Computed values

With vdW-DF-cx, we obtain for neutral V_Co in tetragonal HfCoAl5 in No. 123 (28-atom cell, μ_i = μ_i(pure element)) (remark: doubtful: it includes the strain energy of another functional's geometry) an energy of formation of 2.15 eV.

With r2SCAN+D3(BJ), we obtain for neutral Se_i in triclinic K2B2Se7 in No. 2 (44-atom cell, μ_i = μ_i(pure element)) (remark: doubtful: it includes the strain energy of another functional's geometry) an energy of formation of 0.92 eV.

Calculations on neutral V_Ga (site 1 of 3) in monoclinic ordered In0.5Ga0.375Al0.125As in No. 6 (32-atom cell, μ_i = μ_i(pure element)) with HSE06 (remark: doubtful: it includes the strain energy of another functional's geometry) yield an energy of formation of 4.19 eV.

Calculations on neutral Mo_Zr (site 2 of 2) in hexagonal Zr3Nb2MoN6 in No. 187 (48-atom cell, μ_i = μ_i(pure element)) with HSE06 (remark: doubtful: it includes the strain energy of another functional's geometry) yield an energy of formation of 2.27 eV.

Calculations on neutral V_Cu (next to 4 Cu, 2 Ge and 6 Zn) in monoclinic Cu6Zn5Ge in No. 10 (24-atom cell, μ_i = μ_i(pure element)) with r2SCAN+SOC (remark: doubtful: it includes the strain energy of another functional's geometry) yield an energy of formation of 0.38 eV.

Calculations on neutral V_Cu in hexagonal MgCu2In in No. 194 (32-atom cell, μ_i = μ_i(pure element)) with r²SCAN yield an energy of formation of 0.63 eV.

With SevenNet-0 (machine-learned potential), we obtain for neutral V_Mg (next to 9 Mg and 3 Y) in rhombohedral Mg5Y in No. 155 (24-atom supercell, Mg-rich conditions) an energy of formation of 0.83 eV.

Calculations on neutral V_O (next to 2 Ta) in trigonal K3ZrTa2O9 in No. 164 (30-atom cell, μ_i = μ_i(pure element)) with HSE06 (remark: doubtful: it includes the strain energy of another functional's geometry) yield an energy of formation of -1.47 eV.